Simulation summary

Within r2SCAN meta-GGA, Ag$_{3}$Al$_{4}$Ba$_{2}$Ge [P$\bar{4}$m2] is found to have a NN Ag–Al separation of 2.69 Å, a NN Al–Ge separation of 2.69 Å and a NN Ba–Al separation of 3.51 Å.
Within r2SCAN meta-GGA, Rb2C3O3N3H [Cmcm] is found to have a NN N–H separation of 1.02 Å, a NN C–O separation of 1.26 Å, a NN C–N separation of 1.34 Å and a NN Rb–O separation of 2.94 Å.
Within r2SCAN meta-GGA, GaIr$_{7}$ [Fm$\bar{3}$m] is found to have a NN Ir–Ga separation of 2.72 Å and an Ir–Ir nearest-neighbor distance of 2.72 Å.
Within r²SCAN+rVV10, C$_{12}$H$_{17}$NO$_{4}$ [C2/c] is found to have a NN C–H separation of 1.08 Å, a NN H–O separation of 1.21 Å, a NN C–O separation of 1.24 Å, a C–C nearest-neighbor distance of 1.39 Å and a NN C–N separation of 1.49 Å.
CaYIr6B4 [Pmmm] was studied in r2SCAN meta-GGA, where its NN Ir–B separation equals 2.17 Å, its Ca–Ca nearest-neighbor distance equals 2.94 Å and its Y–Y nearest-neighbor distance equals 2.94 Å.
Within r²SCAN+rVV10, ClPaS$_{2}$ [Cmcm] is found to have a NN Pa–S separation of 2.71 Å and a NN Pa–Cl separation of 2.76 Å.
Within r2SCAN meta-GGA, RhZn$_{3}$ [I4/mmm] is found to have a NN Rh–Zn separation of 2.59 Å and a Zn–Zn nearest-neighbor distance of 2.59 Å.
Within r²SCAN+rVV10, AgGaSe$_{4}$Sn [I$\bar{4}$] is found to have a NN Ga–Se separation of 2.41 Å, a NN Sn–Se separation of 2.56 Å and a NN Ag–Se separation of 2.64 Å.
Within r2SCAN meta-GGA, AgGa$_{3}$Mg [P2$_{1}$/m] is found to have a Ga–Ga nearest-neighbor distance of 2.60 Å, a NN Ag–Ga separation of 2.65 Å and a NN Mg–Ga separation of 2.86 Å.
Ge$_{2}$LaLiPd$_{2}$ [P$\bar{3}$m1] was studied in r2SCAN meta-GGA, where its NN Pd–Ge separation equals 2.51 Å, its NN Li–Pd separation equals 2.66 Å and its NN La–Ge separation equals 3.16 Å.
C$_{17}$H$_{11}$NO [Pc] was studied in r²SCAN+rVV10, where its NN C–H separation equals 1.08 Å, its NN C–N separation equals 1.16 Å, its C–C nearest-neighbor distance equals 1.36 Å and its NN C–O separation equals 1.36 Å.
Within r2SCAN meta-GGA, Ce$_{3}$N$_{8}$PmPr$_{4}$ [R$\bar{3}$m] is found to have a NN Ce–N separation of 2.52 Å, a NN Pm–N separation of 2.55 Å and a NN Pr–N separation of 2.59 Å.
Within r²SCAN+rVV10, At$_{2}$Br [C2] is found to have a NN At–Br separation of 2.78 Å and an At–At nearest-neighbor distance of 3.03 Å.
Within r²SCAN+rVV10, C$_{17}$H$_{14}$O$_{3}$ [Cmc2$_{1}$] is found to have a NN C–H separation of 1.08 Å, a NN C–O separation of 1.22 Å and a C–C nearest-neighbor distance of 1.38 Å.
Within r2SCAN meta-GGA, NbMnRuAl [F-43m] is found to have a NN Mn–Al separation of 2.68 Å, a NN Nb–Mn separation of 2.68 Å and a NN Nb–Ru separation of 2.68 Å.
ScPd4Au [Cmmm] was studied in r2SCAN meta-GGA, where its NN Pd–Au separation equals 2.78 Å, its Pd–Pd nearest-neighbor distance equals 2.78 Å and its NN Sc–Pd separation equals 2.78 Å.
Within r2SCAN meta-GGA, ordered LaAuSn$_{0.5}$Ge$_{0.5}$ [P3m1] is found to have a NN Au–Ge separation of 2.69 Å, a NN Au–Sn separation of 2.70 Å, a NN La–Ge separation of 3.20 Å and a NN La–Au separation of 3.24 Å.
Al$_{5}$Ni$_{2}$Sc [I4/mmm] was studied in r2SCAN meta-GGA, where its NN Ni–Al separation equals 2.40 Å and its NN Sc–Al separation equals 2.82 Å.
Al$_{2}$Au$_{2}$Ni$_{3}$ [R$\bar{3}$m] was studied in r2SCAN meta-GGA, where its NN Ni–Al separation equals 2.37 Å and its NN Ni–Au separation equals 2.60 Å.
BaIn(AsO4)2 [C2/m] was studied in r2SCAN meta-GGA, where its NN As–O separation equals 1.67 Å, its NN In–O separation equals 2.14 Å and its NN Ba–O separation equals 2.75 Å.
Within r²SCAN+U, Cl$_{6}$CsNaPu [P$\bar{3}$1c] is found to have a NN Pu–Cl separation of 2.61 Å, a NN Na–Cl separation of 2.80 Å and a NN Cs–Cl separation of 3.50 Å.
Bi$_{2}$O$_{9}$Se$_{2}$ [P$\bar{1}$] was studied in r2SCAN meta-GGA, where its NN Se–O separation equals 1.62 Å and its NN Bi–O separation equals 2.09 Å.
Within r2SCAN meta-GGA, CaCd$_{2}$K$_{2}$O$_{4}$ [C2/m] is found to have a NN Cd–O separation of 2.08 Å, a NN Ca–O separation of 2.42 Å and a NN K–O separation of 2.65 Å.
Within r2SCAN meta-GGA, Ce$_{2}$N$_{6}$Pu$_{3}$U [C2/m] is found to have a NN U–N separation of 2.32 Å, a NN Pu–N separation of 2.49 Å and a NN Ce–N separation of 2.51 Å.
Within r²SCAN+U, CeNaO$_{7}$P$_{2}$ [Pnma] is found to have a NN P–O separation of 1.50 Å, a NN Na–O separation of 2.28 Å and a NN Ce–O separation of 2.36 Å.
Within r2SCAN meta-GGA, Nb$_{14}$TaZn [P4/mmm] is found to have a Nb–Nb nearest-neighbor distance of 2.82 Å, a NN Ta–Nb separation of 2.84 Å and a NN Nb–Zn separation of 2.88 Å.
Within r2SCAN meta-GGA, BaCdOS [P63mc] is found to have a NN Cd–O separation of 2.12 Å, a NN Ba–O separation of 2.55 Å and a NN Cd–S separation of 2.60 Å.
Fe(C3H6O)2(SCN)2 [P-1] was studied in r²SCAN+rVV10, where its NN H–C separation equals 1.09 Å, its NN N–C separation equals 1.17 Å, its NN C–O separation equals 1.23 Å, its NN C–S separation equals 1.63 Å and its NN N–Fe separation equals 2.04 Å.
C7H5FN2S [P21/c] was studied in r²SCAN+rVV10, where its NN H–N separation equals 1.01 Å, its NN C–H separation equals 1.08 Å, its NN C–N separation equals 1.30 Å, its NN C–F separation equals 1.35 Å, its C–C nearest-neighbor distance equals 1.38 Å and its NN C–S separation equals 1.74 Å.
YZrF7 [P21] was studied in r2SCAN meta-GGA, where its NN Zr–F separation equals 2.01 Å and its NN Y–F separation equals 2.17 Å.
Ge$_{2}$La$_{4}$Sn$_{5}$ [P2/m] was studied in r2SCAN meta-GGA, where its Ge–Ge nearest-neighbor distance equals 2.54 Å, its NN Sn–Ge separation equals 2.79 Å, its Sn–Sn nearest-neighbor distance equals 2.98 Å and its NN La–Ge separation equals 3.25 Å.
Er2HoNa3Te6 [C2/m, monoclinic] was studied in r²SCAN+rVV10, where its NN Er–Te separation equals 3.05 Å, its NN Ho–Te separation equals 3.06 Å and its NN Na–Te separation equals 3.20 Å.